Computed values

orthorhombic strontium magnesium oxide Sr₂Mg₃O₅ [Immm], +1.6% uniaxial strain parallel to [001] by HISS → volume per atom 13 Å^3/atom
cubic potassium fluoride [Fm3̄m], (111) in-plane biaxial strain of -1.6% by DD-RSH-CAM → calculated bandgap 12.6 eV; vs experimental value: unstrained KF (Fm-3m): band gap 11.0 eV